First-principles data

Q: What does HSE03 give for Ir_Pt (site 3 of 5) in Mn-Pt-Ga compound Mn3Pt12Ga (P4/mmm, No. 123) (8.33% Ir-doped)?
A: The density of states within about 0.4 eV of the Fermi level is 0.518 states/eV per atom, the spin polarisation near the Fermi level is 9.50 %, the net spin moment of the cell is 14.23 μB and the largest spin moment on one atom is 4.347 μB.

Task: estimate the PBEsol result for a (11-20) slab of lanthanum chromium arsenide LaCrAs2 (R-3m, No. 166) (d_slab = 4.0 Å).
Answer: density of states within about 0.2 eV of the Fermi level 0.577 states/eV per atom, spin polarisation near the Fermi level 91.85 % and largest spin moment on one atom 2.809 μB

Task: estimate the TPSS result for W substituting for Nb (site 1 of 3) in Ta5Nb3C4 (Cm) (16.7% W).
Answer: density of states within about 0.4 eV of the Fermi level 0.331 states/eV per atom

Task: estimate the HSE06 result for neutral V_Cr in Cr-Ir compound Cr2Ir (Fd-3m, No. 227) (24-atom supercell).
Answer: density of states within about 0.4 eV of the Fermi level 0.470 states/eV per atom

Task: estimate the PBEsol+DMFT result for In_Ir in Mn2IrRhCo2Al2 (P-4m2, No. 115) (1 out of 4).
Answer: largest lasting moment of a d shell in the paramagnet 3.588 μB and largest instantaneous moment of a d shell 3.744 μB

Task: estimate the r²SCAN result for the (010) surface of Ca3FeN3 (Cmcm) (9.9 Å film).
Answer: electron affinity 1.8 eV

Q: What does MGGAC give for YRh2B2C (Fmmm, No. 69)?
A: The density of states within about 0.4 eV of the Fermi level is 0.322 states/eV per atom.

Q: What does r²SCAN give for Zr3PdHg4 (I4/mmm)?
A: The formation energy is -0.2 eV/atom.

Task: estimate the MN15 result for V substituting for Si in orthorhombic Ba2SiO4 (Pnma) (1 in 4).
Answer: computed gap between filled and empty levels 4.806 eV, net spin moment of the cell 1 μB and largest spin moment on one atom 0.895 μB

Task: estimate the HLE16 result for a (100) slab of copper iridium sulfide CuIrS2 (C2/m, No. 12) (d_slab = 17.5 Å).
Answer: ionization potential 4.7 eV

Q: What does rev-vdW-DF2 give for a slab cut parallel to the (100) plane of lanthanum palladium antimonide LaPdSb2 (~9 Å thick, outermost Sb replaced by Sn)?
A: The work function is 3.7 eV.

Task: estimate the rVV10 result for a sheet of GaAlS3 (Cmc21) (2 layers).
Answer: computed smallest direct gap 2.671 eV